Neutral O in an interstitial position in Zn₂CuRu (C2/m) (36-atom supercell, elemental reference states) was studied in SevenNet-l3i5 (machine-learned potential), where its defect formation enthalpy ΔH_f equals -0.65 eV.
Within GAM, a neutral vacancy on the Sb sublattice (site 1 of 3) in Ga₅InAs₃Sb₃ (Pmm2) (24-atom supercell, elemental reference states) is found to have a defect formation enthalpy ΔH_f of 1.71 eV.
Si substituting for Ti in B2 TiRu (Pm-3m) (1 in 16) was studied in r2SCAN meta-GGA, where its near-Fermi-level density of states (DOS, window half-width ≈ 0.4 eV) equals 0.221 states/eV per atom.
The neutral Ti self-interstitial in WTiP₂ (P3̄m1) (simulation box of 36 atoms) was studied in r2SCAN+SOC, where its near-Fermi-level density of states (DOS, window half-width ≈ 0.4 eV) equals 0.444 states/eV per atom.
Ga incorporated on the Ge sublattice (site 3 of 6) in ordered Sn₀.₂₅Ge₀.₇₅Se₀.₃₇₅Te₀.₆₂₅ (Pm) (with 16.7% gallium) was studied in vdW-DF3-opt2, where its computed HOMO-LUMO energy gap ΔE_HL equals 0.000 eV.
Within r2SCAN meta-GGA, a neutral vacancy on the O sublattice in IrScBaO₆ (P312) (simulation box of 27 atoms) is found to have a near-Fermi-level density of states (DOS, window half-width ≈ 0.4 eV) of 0.231 states/eV per atom, a spin polarization around the Fermi energy of 29.98 %, a net spin magnetic moment per cell of 7.979 Bohr magnetons and a maximum local spin moment of 1.350 Bohr magnetons.
Y2AlFeI2 (Cm) was studied in HSE06+D3(BJ), where its magnetic moment per atom equals 0.33 μ_B/atom.
Within DFT (PBEsol), Sn₃AuNi (P2₁/c) is found to have a lowest ω_opt(Γ) (< 0 if imaginary) of 36.65 1/cm.
InCdAsS(112̄0) surface (R3m) (film 6.3 angstroms in thickness) was studied in PET-MAD-S 1.6+D3(BJ) (machine-learned potential), where its surface energy per unit area equals 0.66 J m⁻².
Within HSE12, AuSrBa₂ (P4/mmm) is found to have a near-Fermi-level density of states (DOS, window half-width ≈ 0.4 eV) of 0.817 states/eV per atom.
Ta substituting for Y in YScPt2 (P21/m) (1 in 8) was studied in r2SCAN meta-GGA, where its lattice parameter a equals 5.835 angstrom, its cell length b equals 4.573 angstrom, its cell parameter along the c axis equals 6.246 angstrom, its average distance from the impurity site to the 14 nearest atoms equals 3.037 angstrom and its change in cell volume per atom equals -1.792 %.
ordered Ga₂AlP₀.₅Sb₁.₅Bi (P1) was studied in PET-OMat-S (machine-learned potential), where its volume per atom equals 29.5 Å³/atom.
A neutral vacancy on the Al sublattice (site 2 of 2) in ordered Ga₀.₅Al₀.₅Sb (R3m) (32-atom supercell, elemental reference states) was studied in r2SCAN+SOC (remark: doubtful: it includes the strain energy of another functional's geometry), where its defect formation enthalpy ΔH_f equals 2.59 eV.
Within LAK, Cs₂PoI₆(111) surface (Fm3̄m) (film 13.5 angstroms in thickness) (remark: doubtful: it includes the strain energy of another functional's geometry) is found to have a surface energy per unit area of 0.09 J m⁻².
Within rev-vdW-DF2, a freestanding sheet of Al₂Mg₂Se₅ (P3̄m1) (2-layer slab) is found to have a conduction band minimum below the vacuum level of 3.90 eV.
PbMgF₆(112̄0) surface (R3̄) (film 13.3 angstroms in thickness) was studied in r2SCAN+SOC, where its ionisation energy equals 9.67 eV.
Within r2SCAN+SOC, InTi₄GeN₂(112̄0) surface (P6̄m2) (film 7.6 angstroms in thickness) (remark: doubtful: it includes the strain energy of another functional's geometry) is found to have a surface energy per unit area of 1.90 J m⁻².
Within r2SCAN meta-GGA, I substituting for Br (next to 2 Th) in a sheet of SrThBr6 (1 in 24) (remark: doubtful) is found to have an ionisation energy of 6.77 eV.
Within DFT (PBEsol), GeSc₂Te₄(100) surface (I4̄m2) (film 11.6 angstroms in thickness) is found to have a surface energy per unit area of 0.30 J m⁻².
Within r2SCAN+D3(BJ)-ATM, neutral Te on the I site in Cs₄TeHI (I4mm) (35-atom supercell, elemental reference states) (remark: doubtful: it includes the strain energy of another functional's geometry) is found to have a defect formation enthalpy ΔH_f of 2.28 eV.
Within r2SCAN meta-GGA, neutral Cu on the In site in In₂CuNb (P4/mmm) (simulation box of 32 atoms) is found to have a near-Fermi-level density of states (DOS, window half-width ≈ 0.4 eV) of 0.300 states/eV per atom.
Within DFT (PBEsol), TiTa₃C₃Si(010) surface (Cm) (film 6.1 angstroms in thickness) is found to have a computed electronic band gap of 0.00 eV.
The (001) surface of FePTe (P21/c) (11.0 Å film) was studied in DFT-LDA, where its work function Φ equals 4.92 eV.
TaNb2WP4 (Pmm2) was studied in r2SCAN meta-GGA, where its lattice parameter a equals 3.301 angstrom, its cell length b equals 3.320 angstrom and its cell parameter along the c axis equals 11.30 angstrom.